rutile TiO2 in P42/mnm, Tc on Ti's site, charge +1, spin 1, about C2 symmetry, nucleus: Ti with 6 O at 1.93 to 1.99 Å, 3.58 Å from the atom with the most spin, mean of 2 alike / r²SCAN on HSE06 geometries / Voronoi spin population of the atom 0.018 electrons